First-principles data

DFT (r2SCAN) run on double perovskite WMgSr₂O₆ [I4/m], -1% isotropic strain within the (001) plane finished: m_e* = 1.24 mₑ
DFT (PBE) run on TiCrN₂ [P4/mmm], under uniaxial strain of -2% in the [001] direction finished: electronic density of states near the Fermi level (within about 0.2 eV) = 0.344 states/eV per atom, Fermi-surface average of v_F = 5.305 10⁵ m/s, spin polarization near the Fermi level = -12.62 %, highest spin magnetic moment among all atomic sites = 2.279 Bohr magnetons, energy relative to the unstrained structure = 7.625 meV per atom, axial stress under uniaxial loading (tensile positive) = -12.78 GPa
DFT (PBEsol) run on TaVF [Cm], +3% biaxial strain in the (001) plane, other dimensions held finished: electronic density of states near the Fermi level (within about 0.2 eV) = 0.709 states/eV per atom, Fermi-surface average of v_F = 3.059 10⁵ m/s, energy relative to the unstrained structure = 22.73 meV per atom, mean in-plane stress (negative in compression) = 8.309 GPa
PBE+D3(BJ) run on LuTe [P6₃/mmc] finished: E_form = -1.2 eV/atom
DFT (PBEsol) run on ZrSe₂ [P4₂/nmc] finished: cell volume per atom = 23 Å^3/atom
PET-OMat-S (machine-learned potential) run on ordered In₀.₅Ga₀.₂₅Al₀.₂₅As₀.₅P₀.₅ [Pmm2], shear strain of +4.5% between the [100] and [010] directions finished: energy relative to the unstrained structure = 3.632 meV per atom, shear stress σ_s = 1.028 GPa
DFT (PBE) run on Pb4MgSnTe6 [P-3m1] (remark: doubtful) finished: m_e* = 0.12 mₑ
vdW-DF-cx run on GeS2, sheet, +1.5% uniaxial strain in its plane, at right angles to a shortest lattice vector finished: electron affinity (EA) = 4.1 eV
SevenNet-l3i5 (machine-learned potential) run on Al3BAs4 [P-43m] finished: cell volume per atom = 21 Å^3/atom
vdW-DF-cx run on Ge4Se3Te [Pm] finished: E_form = -0.2 eV/atom
HSE06@PBE run on ordered Hf₀.₅Zr₀.₅Sn₀.₅Ge₀.₅O₄ [Pm], under uniaxial strain of -1.5% in the [001] direction finished: calculated energy gap = 3.9 eV
PBE+D3(BJ) run on Sn2SSe3 [P3m1] finished: electronic density of states near the Fermi level (within about 0.2 eV) = 0.409 states/eV per atom